Calculated properties

compound  system  theory  distance between the tungsten solute and its closest rhodium neighbor [Å]  distance between the tungsten solute and its closest aluminum neighbor [Å]  Bader charge of the W solute [e]  Hirshfeld magnetic moment of the W solute [Bohr magnetons]  tungsten solute atomic volume from Voronoi analysis [Å3]
W substituting for Al at the Σ3 (112)[1-10] symmetric tilt grain boundary in CsCl-type RhAl  most stable site, one solute atom per 0.87 nm²  r2SCAN  2.52  3.04  1.00  0.00  14.0